DFT-r2SCAN gives the In(3d) photoemission peak of La2Ni2In [P4/mbm] (reference: indium, in space group 139) a binding energy from the Fermi level of 443.30 eV, a binding energy shift of -0.60 eV, an initial state part of the shift of -0.46 eV and a screening part of the shift of -0.14 eV.
r2SCAN+U predicts that Co3O4 [Fd-3m] has a highest phonon frequency of 723 cm-1, a mean phonon frequency of 440 cm-1, a Debye temperature of the mean phonon frequency of 843 K, a widest phonon gap of 0 cm-1, a zero point energy of 81.7 meV/atom and an isochoric specific heat at 298 K of 0.497 J/(g K). In experiments on it, the Debye temperature is 525 K (298 K, diffraction, neutron temperature factor).
DFT-r2SCAN gives Sr4NF5 [Immm] (evaluated at temperature T = 300 K) a lattice thermal conductivity (a) of 5.0 W/(m K), a lattice thermal conductivity (b) of 2.5 W/(m K) and a lattice thermal conductivity (c) of 2.4 W/(m K).
DFT-r2SCAN predicts that Al8C3N4 [R-3m] has a vibrational free energy (50 K) of 92 meV/atom, a vibrational free energy (100 K) of 91 meV/atom, a vibrational free energy (200 K) of 87 meV/atom, a vibrational free energy (298 K) of 78 meV/atom, a vibrational free energy (600 K) of 20 meV/atom and a vibrational free energy (1000 K) of -110 meV/atom.